Computed values

* BN in F-43m, vanadium (V, which isn't a vacancy) on B's site, charge +1, spin 1/2, about D2d symmetry, nucleus: B with 4 N at 1.56 to 1.57 Å, 3.62 Å from the atom with the most spin, mean of 2 alike: PBEsol on HSE06 geometries (remark: not a gapped ground state in this method) isotropic hyperfine parameter a for ¹¹B 0.08 MHz, b(¹¹B) (A∥ = a + 2b) 0.54 MHz, ¹¹B quadrupolar coupling constant CQ -0.12 MHz, spin-up minus spin-down electron count in the atom's Voronoi cell 0.000 electrons